formula & case & theory & remark & initial-state chemical shift of the O 1s binding energy from its mean in the defect-free film [eV] & initial-state O 1s core-level binding energy shift relative to the same atom in the defect-free structure [eV] \\
\hline
amorphous InGaZnO4 (cooled at 3 K/ps) & O atom (bonded to 2 In, 1 Ga and 1 Zn; 2.95 Å from the defect) at an O vacancy holding one H (charge +1; as H on metal; the missing O was bonded to 2 In, 1 Ga and 1 Zn; nearest metals In at 2.1 Å, Zn at 2.2 Å, Ga at 2.2 Å, In at 2.8 Å and Ga at 3.3 Å) & r2SCAN & not checked against measurements; a learned potential made the glass; includes a lasting rearrangement of the glass; without the cell's charged background, about 0.2 eV higher per unit of positive charge; with the core hole its sign may differ & -0.09 & -0.06 \\